HgTaS₂ (P6̄m2, No. 187) by HSE06 hybrid DFT => magnetic moment 0.16 μB/atom
TmHg4Tl3 (Im-3m) by r2SCAN meta-GGA (remark: 4f moments left out) => magnetic moment 0.00 μB/atom
NbGaAl₂ (I4/mmm, No. 139) by GGA-PBEsol => resistivity at 300 K 15.8 μΩ cm
TiO (Pm-3m) by r2SCAN meta-GGA => density 4.76 g/cm³, energy above competing phases 144 meV/atom, cohesive energy 6.42 eV/atom, states at Fermi level 0.57 per eV per atom [measured: TiO (phase not stated): density 4.88 g/cm³, cohesive energy 6.44 eV per atom]
Ba₂GaTaO₆ (Fm3̄m, No. 225) by r2SCAN meta-GGA => density 7.88 g/cm³, energy above competing phases -13 meV/atom, cohesive energy 6.20 eV/atom
Co₂TeO₆ (P3̄1m, No. 162) by r2SCAN+U => formation energy -1.11 eV/atom
TiNbSe₃S₃ (Pm, No. 6), wavelength: 633, thickness: 10 by r2SCAN, from the optical spectrum => plasma energy of the free electrons 4.42 eV
MgBeSiO₄ (I4̄, No. 82) by r2SCAN meta-GGA => density 2.92 g/cm³, energy above competing phases 54 meV/atom, cohesive energy 6.07 eV/atom
TlSnF₃ (Amm2, No. 38) by r2SCAN+rVV10 => volume 19.6 Å³/atom
Mg₂WMo₂O₈ (Cmc2₁, No. 36) by r2SCAN meta-GGA => formation energy -2.44 eV/atom
Cu3AsSe4 (I-42m) by r2SCAN meta-GGA => magnetic moment 0.00 μB/atom
CaFeH₃ (Pm3̄m, No. 221) by r2SCAN meta-GGA => density 3.85 g/cm³, cohesive energy 3.10 eV/atom, states at Fermi level 0.134 per eV per atom
TlHgTaF6 (F-43m) by r2SCAN meta-GGA => static dielectric constant 7.9
SrMg6Si4 (R-3c) by r2SCAN, for the best-conducting or the mean polarisation (remark: above a zero of ε1 at 1.11 eV that is too damped to count) => energy of the lowest plasmon for the best-conducting or the mean polarisation 13.25 eV
Ru₃RhB₆ (P6̄m2, No. 187), compare: mixture by LDA against the same mixture => energy in LDA above the mixture of its competing phases 34 meV per atom
TaPdAu₂ (Pmmn, No. 59) by r2SCAN meta-GGA => density 17.11 g/cm³, energy above competing phases 41 meV/atom, cohesive energy 4.89 eV/atom, states at Fermi level 0.53 per eV per atom